crystal & system & method & remark & result \\
\hline
tetragonal (P42/nmc) HfO2 with Sn on 25% of the cation sites & stress-free, one quasi-random Hf24Sn8O64 cell & HSE06 hybrid DFT & not checked against measurements; the tetragonal cell is distorted, and is tetragonal only on average & calculated band gap (counting any defect levels) 5.30 eV \\
perovskite KNbO3 & (001) film at +2% biaxial strain, space group Amm2 & DD-PBE0 on r2SCAN+rVV10 geometries & not checked against measurements & calculated band gap 3.82 eV \\
the 180° domain wall on (31-40) in wurtzite ZnS & an IDB* with a kink every 3½ cells, whose step moves those kinks, at +2% biaxial strain across the polar axis & HSE06 on r2SCAN+rVV10 geometries & not checked against measurements; small changes of the gap are unreliable & calculated band gap (of a single domain, on the supercell's k-mesh) 3.21 eV; calculated band gap (with the walls, on the supercell's k-mesh) 3.20 eV; valence band edge relative to a single domain's 0.03 eV; conduction band edge relative to a single domain's 0.02 eV \\
Pca2₁ HfO$_2$ with Zr on 50% of cation sites, the dopants filling neighbouring cation planes one after another along b & unstrained Hf$_{16}$Zr$_{16}$O$_{64}$ supercell & DFT-LDA & - & calculated band gap (counting any defect levels) 4.11 eV \\
orthorhombic antipolar ZrO$_2$ (space group No. 61, Pbca) containing cerium on 6.25% of its cation sites & coherent with the (111) plane of the polar phase at +3% biaxial strain, in its own most stable orientation, one SQS supercell (Zr$_{30}$Ce$_2$O$_{64}$) & r2SCAN+rVV10 & not checked against measurements & calculated band gap (counting any defect levels) 2.28 eV \\
GaN (wurtzite), Zn content 12.5% and Mo content 4.17% of cation sites & stress-free, single Ga$_{40}$Zn$_6$Mo$_2$N$_{48}$ special quasirandom structure, collective polarization reversal through the hexagonal-BN-like intermediate & HSE06 on r2SCAN+rVV10 geometries & - & calculated band gap (at the transition state) 1.71 eV \\
Sc,Cl-codoped monoclinic ZrO$_2$ (P21/c) with Sc on 3.12% of cation sites and Cl on 1.56% of anion sites & stress-free, Zr$_{31}$ScO$_{63}$Cl SQS supercell, one configuration & HSE06 hybrid DFT & not checked against measurements & calculated band gap (counting any defect levels) 5.25 eV \\
t-phase ZrO$_2$ (space group P42/nmc) with 3.12 cation% Te & stress-free, Zr$_{31}$TeO$_{64}$ SQS supercell, one configuration & HSE06 hybrid DFT & not checked against measurements & calculated band gap (counting any defect levels) 4.53 eV \\
polar o-Hf$_{0.5}$Zr$_{0.5}$O$_2$ with 6.25% of the cations replaced by Al and 1.56% of the O sites left vacant as compensation & biaxially strained (-3%) (001) film, single Hf$_{15}$Zr$_{15}$Al$_2$O$_{63}$ SQS, coherent polarization reversal, O-crossing path through Pbcm (cation planes traversed) & HSE06 on r2SCAN+rVV10 geometries & - & calculated band gap (at the transition state) 4.91 eV \\
polar orthorhombic (Pca21) ZrO$_2$ with In on 3.12% of the cation sites and Ta on 3.12% of the cation sites & stress-free boundary conditions, one quasirandom Zr$_{30}$InTaO$_{64}$ simulation cell, whole-cell polarization switching that swaps polar and spacer layers & HSE06 on r2SCAN+rVV10 geometries & the band's highest image may be no saddle; another path to the same state is lower & calculated band gap (at the transition state) 5.88 eV \\
AlN (wurtzite), Ca content 16.7% and Hf content 16.7% of cation sites & (0001) film, +1% epitaxial strain, one Al$_{32}$Ca$_8$Hf$_8$N$_{48}$ SQS supercell & r2SCAN meta-GGA & the same calculation in HSE06 missed its lab check & calculated band gap (counting any defect levels) 2.16 eV \\
monoclinic (P21/c) ZrO2 with S on 3.12% of the anion sites & unstrained Zr$_{32}$O$_{62}$S$_2$ supercell & HSE06 hybrid DFT & not checked against measurements & calculated band gap (counting any defect levels) 3.63 eV \\